RPBE//r2SCAN+rVV10 gives the reaction GeH3C4H9(g) → GeH2C4H9* + H* (dissociative adsorption) at facing atoms of two dimer rows (bare Si and bare Si) on clean Si(001)-2×1 (2.36 nm² cell) (remark: not checked against measurements) an adsorption energy before reaction, E(adsorbed) − E(separated) of 0.04 eV and a reaction energy from separated reactants to product of -1.21 eV.
r2SCAN+rVV10 predicts that the reaction O-H* + Sb(NMe2)3 → O-Sb(NMe2)2* + HNMe2 (first ligand exchange) on α-cristobalite SiO2(101) with 4.9 single silanols per nm² (1.63 nm² cell) (remark: not checked against measurements) has an adsorption energy before reaction, E(adsorbed) − E(separated) of -1.06 eV, a reaction energy from separated reactants to separated products of -1.17 eV, a ΔE$_{rxn}$ from the separated reactants to the adsorbed products, prior to desorption of -1.17 eV and a desorption energy of the gas-phase product of 0.00 eV.